DFT results

SiH3Cl/TiSi2(021) adsorption system (C49 phase, Si outermost layer, axes ordered a < c < b)
functional: detailed balance with unit sticking on r2SCAN+rVV10//rev-vdW-DF2
remark: the same calculation in rev-vdW-DF2 missed its lab check on binding energies
log10 k_des(200 °C) in s⁻¹: 12.1
log10 k_des(300 °C) in s⁻¹: 12.7
log10 k_des(400 °C) in s⁻¹: 13.1

otherwise H-saturated Si(110) surface, gain peak (mostly the Ge-H stretch of GeH bonded to two Ge) in the infrared difference spectrum (after less before, reacting groups only, field normal to the surface, 20 cm-1 line width) of the step GeH3* → GeH* + H2(g) (at two bonded surface atoms (Ge-GeH3 and Ge-H)), 1.3 nm² cell
functional: r2SCAN+rVV10
remark: not checked against measurements; this method's intensities are noisy on Si and Ge, and weak ones by twofold or more; the product may have lower forms
ΔI_IR gained per cell (equal-height single line): 1.0 km/mol

diamond (C), substitutional magnesium atom (Mg_C), charge 0, spin 1, about C3v symmetry, nucleus: Mg with 12 C at 1.83 to 2.56 Å, part of the defect, 1.86 Å from the atom with the most spin
functional: HSE
remark: the isotropic part lacks core polarization
smallest-magnitude principal value of the ²⁵Mg hyperfine tensor: 8.72 MHz
intermediate-magnitude principal value of the ²⁵Mg hyperfine tensor: 8.72 MHz
principal value of A(²⁵Mg) with the greatest magnitude: 20.2 MHz

zincblende Ge0.5Si0.5 (space group #216), interstitial lithium atom (Li_i), ordered model, charge +1, no free-carrier scattering, 1e20 defects/cm³
functional: r2SCAN + T-matrix and Boltzmann transport
remark: this method missed its lab check on dopants that give free carriers; the real, disordered material conducts heat much less well
mean phonon-defect scattering rate at 0.5 THz (force-constant perturbation only): 0.00069 ns⁻¹
mean phonon-defect scattering rate at 1 THz (force-constant perturbation only): 0.013 ns⁻¹
mean phonon-defect scattering rate at 1.5 THz (force-constant perturbation only): 0.081 ns⁻¹
mean phonon-defect scattering rate at 2 THz (force-constant perturbation only): 0.40 ns⁻¹
mean phonon-defect scattering rate at 3 THz (force-constant perturbation only): 11 ns⁻¹
mean phonon-defect scattering rate at 4 THz (force-constant perturbation only): 27 ns⁻¹

first intermediate in the aqueous cleavage of the Si-O bond of SiF3-OSi(OH)3 (a cluster model of SiO2) by water (helped by H2PO4⁻), 3 further explicit waters, etchant at 1 mol/L, associative path; at this point: adduct
functional: B3LYP-D4/C-PCM
length of the Si–O bond to the leaving group: 1.629 Å

freestanding (-111)-oriented monoclinic HfO2 (P21/c) thin film with a thickness of 6 cation layers, bare, doped with 2 Dy for Hf and 1 O vacancy per 44 Å² cell, dopants in the second cation layer
functional: LDA on r2SCAN+rVV10 geometries
remark: the same calculation in r2SCAN+rVV10 missed its lab check
segregation energy from the film's middle (negative if favorable): -0.372 eV per Dy

Al3Sc (space group Pm-3m), 0.2 at.% excess Sc
functional: r2SCAN + transition-state theory with r2SCAN vibrations
remark: this method missed its lab check on diffusion in compounds; a lower path may exist
-d ln D/d(1/k_BT) at 300 °C, D being the net-transport (not tracer) diffusivity of Sc: 1.94 eV
lg D of Sc at 100 °C, mass-transport diffusivity rather than tracer diffusivity, D in cm² s⁻¹: -30.5
lg D of Sc at 300 °C, mass-transport diffusivity rather than tracer diffusivity, D in cm² s⁻¹: -21.4
lg D of Sc at 400 °C, mass-transport diffusivity rather than tracer diffusivity, D in cm² s⁻¹: -18.8
pre-exponential term D_0 of Sc diffusion (net transport, not tracer): 5e-05 cm²/s
activation volume for net-transport (non-tracer) diffusion of Sc: 0.95 atomic volumes

peroxide defect (q = +2) formed by hole self-trapping in amorphous Ga-Zn oxide with Ga:Zn = 1:1, charge +2, as a peroxide ion, with O bonded to Zn at 2.04 Å, Zn at 2.06 Å, Zn at 2.11 Å, and O bonded to Zn at 1.96 Å, Zn at 2.06 Å
functional: r²SCAN
remark: a learned potential made the glass; the holes would rather be in the valence band
length of the O-O bond: 1.496 Å
maximum harmonic wavenumber ν̃_max of the defect atoms, host held fixed: 838 1/cm
average Bader effective charge of the O in question: -0.70 e

reaction intermediate of Ga(C2H5)3 + Al(CH3)3 → Ga(C2H5)2(CH3) + Al(C2H5)(CH3)2 (ligand exchange, gas phase), singlet, with both the old and the new bonds
functional: PBE0-D3(BJ)//ωB97X-D3(BJ)
remark: not checked against measurements
enthalpy change from the free reactants at 298 K: -67.7 kJ/mol

CaF2 (111) surface, reaction Ca* + 2 F* + 2 Hhfac(g) → Ca vacancy + Ca(hfac)2(g) + 2 HF(g) at a top Ca atom (originally bonded to 7 F), 1.52 nm² cell
functional: RPBE//r2SCAN+rVV10
remark: r2SCAN+rVV10 missed its lab check on which materials etch
energy of the overall reaction per atom removed: 3.40 eV

HfO2 (polar orthorhombic, Pca2_1) co-doped with Al on 12.5% and Ce on 6.25% of cation sites, with charge-compensating vacancies on 3.12% of the O sublattice, stress-free, one quasi-random Hf26Al4Ce2O62 cell, lowest unconstrained path found for polarization reversal in 32 formula units
functional: r2SCAN+rVV10
remark: not checked against measurements; the path passes a structure below both polar states
ferroelectric switching barrier: 15.0 meV per formula unit

o-ZrO2 (Pca21) with 6.25 cation % Y filled layer by layer into adjacent cation planes stacked along [001] and compensating vacancies at 1.56% of the O positions, stress-free, Zr30Y2O63 cell, single domain, axis 1 the long one and 3 along the polarization as counted from fluorite
functional: r2SCAN+rVV10
remark: not checked against measurements
piezoelectric modulus e33: -0.83 C m⁻²
piezoelectric modulus e31: -0.66 C m⁻²
piezoelectric modulus e32: -1.78 C m⁻²
piezoelectric modulus e15: -0.06 C m⁻²
piezoelectric modulus e24: 0.95 C m⁻²